Bi₃S₅ [#12] was studied in r2SCAN+rVV10, where its atomic volume equals 24.4 Å³/atom.
Within r2SCAN+U, W₄ThLa₂PbO₁₄ [#12] is found to have an atomic volume of 13.7 Å³/atom.
Within r2SCAN+rVV10, GeTaWS₇ [#6] is found to have an atomic volume of 21.2 Å³/atom.
MoCuTlSe₂S₂ [#5] was studied in r²SCAN, where its atomic volume equals 27.1 Å³/atom.